Computed values

* InAl4AsSb2P2 (space group Imm2): DFT-HSE06 enthalpy of mixing ΔH_mix from the Imm2 end members InAl4AsSb4 and InAl4AsP4 41.36 meV atom⁻¹